Simulation summary

Q: What does r²SCAN on HSE06 geometries give for S on O's site in monoclinic HfO2 (space group P21/c) (charge -1, spin 1/2, on the O site with 3 Hf at a mean 2.08 Å, about C1 symmetry, nucleus: S with 3 Hf at 2.37 to 2.52 Å and 2 O at 2.66 to 2.70 Å, part of the defect, 2.39 Å from the atom with the most spin) (remark: the isotropic part lacks core polarization)?
A: The A<sub>iso</sub>(³³S) is -2.80 MHz and the anisotropic ³³S hyperfine parameter b (A∥ = a + 2b) is -0.15 MHz.